Computed values

Compound, Space group, Case, Functional, Remark, Result
"MgZnO2(Pmc21):Sn_Zn 12.5%, 2.6×10²¹ cm⁻³", -, "ordered alloy supercell, periodic charge-neutral doping, pristine r2SCAN lattice constants, SOC not included", HSE06 on r2SCAN geometries, not checked against measurements; the host is distorted throughout the cell; one dopant per cell can't show mixed charge states, number of free carriers each dopant contributes to the host bands 0.00
ZnInGaO4, R3m, "V on In's site, ordered model, charge +1, 1 unpaired electron, no free-carrier scattering, 1e20 defects/cm³, averaged over directions", r2SCAN + T-matrix and Boltzmann transport, "this method missed its lab check on dopants that give free carriers; the defect's scattering is probably a little low; leaves out scattering by the defect's spin or reorientation; the change in the bonds probably reaches beyond the atoms calculated; the real, disordered material conducts heat much less well; probably a little high, from the phonon mesh", relative reduction in κ_ph (300 K) 16 %; increase in inverse thermal conductivity at 300 K 8.0 m K/kW
isolated Ag adatom on Ru(0001) under 1.5% biaxial tensile strain, -, -, r2SCAN+rVV10, -, "nearest-neighbor Ru distance at the lowest-energy site 2.73 Å; vertical distance above the outermost atom of the clean surface, at the minimum-energy site 2.21 Å; q_Bader at the most stable adsorption site 0.02 e; absolute Hirshfeld spin moment of the adatom at its most stable site 0.00 μ_B"
bare a-Al2O3, -, "surface O atom (bonded to 2 Al, and to In of the adsorbate; 0.2 Å below the adsorbate-free surface's top heavy atom) beside reacted InMe3 (split into C2H6In (on O) and CH3 (on Al)), coverage = 0.90/nm2", r2SCAN ΔSCF on r2SCAN+rVV10 geometries, "its lab check passed, but had no case like this; one small patch, and a learned potential made the glass; other products may be lower", "E_B(O 1s) (adsorbate-free surface E_vac = 0, calibrated to one experimental line) 536.46 eV; ΔE_B(O 1s) relative to the substrate line -0.41 eV; initial-state contribution to the O 1s core-level shift relative to the substrate peak -0.16 eV; final-state contribution to the O 1s core-level shift relative to the substrate peak -0.25 eV"
formation of CH2* and O* from HCHO* on the Ir(111) slab with Cp preadsorbed at a surface density of 1.9 nm⁻², -, cell cross-section 1.61 nm^2, RPBE//rev-vdW-DF2, not checked against measurements; an adsorbed state may be short-lived; the layer has a lower arrangement that the search missed, reaction energy at infinite separation of the adsorbed species -0.03 eV
a-SiO2 (4.1 OH/nm²), -, "C atom (in C12H28HfO4; bonded to H, O and 2 C; C-O 1.41 Å, C-C 1.52 Å; one of 3 alike) of reacted Hf(OiPr)4 (split into C9H21HfO3 (on O) and C3H7O (on Si)), coverage = 0.34/nm2", PBEsol ΔSCF on r2SCAN+rVV10 geometries, "not checked against measurements; one small patch, and a learned potential made the glass; the surface is metastable, as it has a lower form; other products may be lower", "core-level C 1s binding-energy shift (relative to C bonded to H, O and 2 C in gaseous Hf(OiPr)4) -0.11 eV"
In2O3 in the amorphous state, -, "O atom (neighbours In at 2.20 Å (which has 4 O), In at 2.23 Å (6 O), In at 2.32 Å (5 O), In at 2.42 Å (5 O); 2.43 Å from the defect) at an O vacancy holding one H (charge +1; as H on metal; the missing O was bonded to 3 In; nearest metals In at 2.1 Å, In at 2.2 Å, In at 2.3 Å, In at 3.1 Å and In at 3.2 Å)", r2SCAN ΔSCF, "not checked against measurements; a learned potential made the glass; without the cell's charged background, about 0.2 eV higher per unit of positive charge", core-electron binding energy shift ΔCEBE of O 1s from the O mean in the defect-free film -0.35 eV
Ga2O3 in the amorphous state, -, "Ga atom (bonded to 5 O; 3.36 Å from the defect) at interstitial H (charge -1; as a hydroxyl; nearest metals Ga at 2.5 Å, Ga at 2.5 Å, Ga at 2.8 Å, Ga at 2.9 Å and Ga at 3.1 Å)", r2SCAN, such values missed their lab check; a learned potential made the glass; metals trap two of the electrons, ⁷¹Ga quadrupolar coupling constant C_Q 16.0 MHz; quadrupolar asymmetry parameter η_Q 0.70
dititanium nitride, P4_2/mnm, "Sc diffusion by exchange with a vacancy, on the Ti sublattice, in a pair with one Ti vacancy", r2SCAN, not checked against measurements; activation energies built on it missed their lab check, "3D migration barrier 2.41 eV; peak energy of the highest impurity–vacancy exchange step, measured from the most strongly bound impurity–vacancy pair 1.70 eV"
amorphous In-Ga oxide (In:Ga = 1:2), -, metal with a share of the trapped electrons at an O vacancy holding one H (charge -1; with two electrons trapped on metals), r2SCAN, "such values missed their lab check, which had only other elements; a learned potential made the glass; some sites may ionize in a larger cell; some sites aren't minima in HSE06; some sites include a lasting rearrangement of the glass; most sites are probably less stable than at charge +1", average absolute ¹¹⁵In quadrupole coupling constant C_Q for the 6 sites where In is bonded to 5 O 249 MHz
wurtzite gallium(III) nitride, P6_3mc, "pair made of a B atom occupying a Ga lattice site and a Fe atom occupying a Ga lattice site, charge 0, spin 5/2, about C1 symmetry, nucleus: Ga with 4 N at 1.95 to 1.96 Å, 3.21 Å from the atom with the most spin", r2SCAN on HSE06 geometries, the isotropic part lacks core polarization; in a test radical the isotropic part was over 25% off the all-electron value, "Fermi contact term for ⁶⁹Ga 7.15 MHz; b(⁶⁹Ga) (axial hf term, A∥ = a + 2b) 1.01 MHz"
gas-phase electron-impact dissociative ionization e + FeI(CO)3 → Fe(CO)3⁺ + I + 2e, -, -, CCSD(T)//ωB97X-D3(BJ), not checked against measurements; some of this molecule's thresholds have a large triples correction; a ground state's spin is unsure, minimum energy thermochemically required for the reaction at 0 K 9.71 eV
baddeleyite (zirconium dioxide), -, "pair made of a N atom occupying an O lattice site and a Sr atom occupying a Zr lattice site, q = +3, 3-fold coordinated O site, host O–Zr bond lengths 2.05–2.16 Å", r2SCAN, -, atoms-in-molecules (AIM) charge of one oxygen atom 3.3 Å from the defect's center -1.37 e; atoms-in-molecules (AIM) charge of one oxygen atom 3.6 Å from the defect's center -1.33 e; atoms-in-molecules (AIM) charge of one zirconium atom 3.6 Å from the defect's center 2.61 e; atoms-in-molecules (AIM) charge of one zirconium atom 3.7 Å from the defect's center 2.65 e; mean Bader charge per atom for 2 O atoms lying 4.2 Å from the defect center -1.28 e; atoms-in-molecules (AIM) charge of one oxygen atom 4.7 Å from the defect's center -1.34 e
decomposition of COOH* to CO* + OH* on D0₂₃-structured (I4/mmm) ZrAl3(110) with Al termination, -, -, rev-vdW-DF2, this method missed its lab check, activation barrier relative to the adsorbed reactant 0.83 eV
"SiH4* dissociation to SiH3* + H* over Si-precovered, Si-terminated tetragonal WSi2(112) (7.2 adatoms/nm²)", -, cell cross-section 1.24 nm^2, harmonic transition-state theory on r2SCAN+rVV10//rev-vdW-DF2, the same calculation in rev-vdW-DF2 missed its lab check on clean surfaces' barriers, "200 °C forward rate constant, log10(k/s⁻¹) 4.3; 300 °C forward rate constant, log10(k/s⁻¹) 5.4; 400 °C forward rate constant, log10(k/s⁻¹) 6.2; log10 of the fraction of gas-phase collisions with the surface that lead to reaction at 300 °C -6.3"
titanium aluminide, P4/mmm, "substrate-free layer, 1.83 nm thick, parallel to the (110) plane, slab of 13 atomic layers with two Al-terminated surfaces, Miller indices based on the 4-atom cell", RPBE on rescaled r2SCAN geometries, functionals differ widely on its moments, maximum atomic magnetic moment 0.00 μ_B
gas-phase reaction ReCl5 + H2O2 → Re(OOH)Cl4 + HCl, -, -, ωB97M-V//ωB97X-D3(BJ), this method missed its lab check on activation energies; strong spin-orbit coupling is left out, transition-state enthalpy relative to the separated reactants at 298 K for the triplet pathway 12.4 kJ/mol
amorphous GaZnO_x (Ga/Zn = 1/5), -, "Zn atom (with a share of the trapped electrons; neighbours O at 2.01, 2.08 and 2.25 Å; nearest metal Zn at 2.52 Å; 2.78 Å from the defect) at interstitial H (charge -1; as a hydroxyl; nearest metals Zn at 2.5 Å, Zn at 2.5 Å, Zn at 2.8 Å, Zn at 2.9 Å and Ga at 3.0 Å)", r2SCAN, "such values missed their lab check; a learned potential made the glass; metals trap two of the electrons, and in HSE06 such forms are almost never as stable as charge +1; includes a lasting rearrangement of the glass", nuclear quadrupole coupling constant C_Q of ⁶⁷Zn -21.3 MHz; quadrupolar asymmetry parameter η_Q 0.36
hydroxylated monoclinic HfO2(001) with 7.6 bridging OH per nm², -, "recoil ejection of Hf from the surface, momentum imparted along the outward normal to Hf lying 1.70 Å below the uppermost atom and held to the surface by 6 Hf-O bonds, 1.06 nm² surface cell at 0 K", PBEsol on r2SCAN geometries, not checked against measurements, energy to remove a neutral Hf atom to infinity without relaxation 24.63 eV
clean Mo(110), -, "surface Mo atom (bonded to 10 Mo, and to N of the adsorbate; 0.1 Å above the adsorbate-free surface's top heavy atom) beside intact adsorbed MeNH2, coverage = 0.89/nm2", r2SCAN on r2SCAN+rVV10 geometries, -, "net Bader charge of the molybdenum atom in the ground state 0.20 e; final-state Bader charge of Mo, including the core-hole charge -0.24 e"
the reaction SiClI* → SiCl* + I* on Sc/Si-terminated ScSi(010) (axes c < a < b), -, -, harmonic transition-state theory on RPBE//rev-vdW-DF2, -, "200 °C forward rate constant, log10(k/s⁻¹) 10.6; 300 °C forward rate constant, log10(k/s⁻¹) 10.9; 400 °C forward rate constant, log10(k/s⁻¹) 11.2"
"CuCl + GeH3 → Cu + GeH3Cl (abstraction, gas phase)", -, -, ωB97M-V//ωB97X-D3(BJ), -, "κ_Eckart (highest TS, 100 °C) 1; κ_Eckart (highest TS, 200 °C) 1; κ_Eckart (highest TS, 300 °C) 1; κ_Eckart (highest TS, 400 °C) 1"
vanadium trialuminide, I4/mmm, "D0₂₂, ideal tension in [001], relaxed transverse and shear stresses", r2SCAN, "run without spin, though a magnetic state lies lower at the highest stress", Cauchy stress at 15% tensile strain 27.9 GPa
otherwise clean Si0.75Ge0.25(001)-2×1, -, "band of the Si-H stretch of SiH bonded to three Si (one mode per cell) at the reacting site before the step Cl* + H* → HCl(g) (at neighbouring atoms of two dimers in one row (Si-Cl and Si-H)), supercell cross-section 2.4 nm²", r2SCAN+rVV10, -, average bond length for the stretching mode 1.489 Å; Cartesian interatomic force constant along the bond 16.5 eV/Å²